{"compound": "SiH3OC(CH3)(CHC(CH3)(O)) on the (10-11) surface of ruthenium", "method": "rev-vdW-DF2", "remark": "a lower, chelated state may have been missed; some starts fell apart, so it may be short-lived", "shortest adsorbate-to-substrate O–Ru bond distance [angstrom]": 2.07, "length of the longest C-C bond within the adsorbed species [angstrom]": 1.49, "d_max(C-O) within the adsorbate [angstrom]": 1.35, "intramolecular O–Si bond length of the adsorbed species [angstrom]": 1.68, "d_max(Si-H) within the adsorbate [angstrom]": 1.49}